DFT results

- Si(111), with one H on each top Si atom, etch step (*Si)SiI3 + HI(g) → *SiH + SiI4(g) (HI breaking the last Si-Si back bond; once the site has reacted with 2 HI), 1.15 nm² cell: r2SCAN+rVV10 (remark: this method missed its lab check on barriers; a lower path may exist; may include the relief of strain in an etched pit; other bonds change too) reverse activation barrier with respect to the adsorbed final state 2.40 eV